ScIn₃/CdZnTe₂ (110) Schottky contact by r²SCAN with HSE06 band edges (remark: this method failed its lab check) => Schottky barrier height for electrons 0.57 eV, Schottky barrier height for holes 0.91 eV
crystalline RhRu in contact with a-ZrO₂ by r²SCAN with HSE06 band edges (remark: a learned potential made the glass; doubtful) => Schottky barrier height for holes 3.256 eV